Simulation summary

We ran r2SCAN+rVV10 on the reaction Si (adatom) + In (top layer) → Si (top layer) + In (adatom) (incorporation of an adatom) on InN(10$\bar{1}$0) surface without adsorbates (1.61 nm² cell) and found that its Bader charge of the Si atom (as an adatom) is 1.16 e and its Bader charge of the Si atom (in the top layer) is 2.93 e.

We ran r2SCAN+rVV10 on nitrogen-site silicon in hexagonal boron nitride and found that its Bader charge on Si for defect charge state q = +3 is 2.15 e, its Bader charge on Si for defect charge state q = +1 is 2.39 e and its Bader charge on Si for defect charge state q = -1 is 1.69 e.

We ran r2SCAN+rVV10 on antimony-site silicon in rhombohedral antimony tritelluride and found that its Bader charge on Si for defect charge state q = -1 is 0.45 e.

We ran r2SCAN+rVV10 on a top Si atom (originally bonded to 4 O) on a-SiO$_{2}$, 1.4 free OH per square nanometre (1.45 nm² cell) (remark: one patch of a glass that a learned potential made; the site is in a strained three-membered ring; the surface is metastable, as it has a lower form) and found that its q$_{Bader}$(Si) is 3.34 e and its minimum bond length of the Si atom to the surface is 1.62 Å.

When the silicon interstitial in gallium(III) nitride is calculated with DFT-r2SCAN, the Bader charge on Si for defect charge state q = +4 is 3.15 e, the Bader charge on Si for defect charge state q = +2 is 3.00 e and the Bader charge on Si for defect charge state q = 0 is 0.90 e.

When titanium-site silicon in macedonite (lead titanium oxide) is calculated with DFT-r2SCAN, the Bader charge on Si for defect charge state q = 0 is 3.28 e.

We ran r2SCAN+rVV10 on a top Si atom (originally bonded to 3 N and 1 F) on (0001) face of beta-Si$_{3}$N$_{4}$ bearing 6.0 fluorine atoms and 6.0 NH per square nanometer (1.50 nm² cell) and found that its q$_{Bader}$(Si) is 3.27 e and its minimum bond length of the Si atom to the surface is 1.69 Å.

We ran r2SCAN+rVV10 on interstitial Si in α-As2Te3 (C2/m) and found that its Bader charge on Si for defect charge state q = +2 is 0.88 e.

We ran DFT-r2SCAN on selenium-site silicon in zinc(II) selenide and found that its Bader charge on Si for defect charge state q = +4 is 0.90 e, its Bader charge on Si for defect charge state q = +2 is 0.43 e and its Bader charge on Si for defect charge state q = -2 is -0.20 e.

When indium-site silicon in indium(III) arsenide is calculated with r2SCAN+rVV10, the Bader charge on Si for defect charge state q = +1 is 1.06 e.

When interstitial Si in C (Fd-3m) is calculated with DFT-r2SCAN, the Bader charge on Si for defect charge state q = +1 is 3.06 e, the Bader charge on Si for defect charge state q = -1 is 3.13 e and the Bader charge on Si for defect charge state q = -2 is 3.14 e.

We ran DFT-r2SCAN on the silicon interstitial in aluminium nitride and found that its Bader charge on Si for defect charge state q = +2 is 1.50 e, its Bader charge on Si for defect charge state q = -1 is -0.62 e and its Bader charge on Si for defect charge state q = -2 is -1.28 e.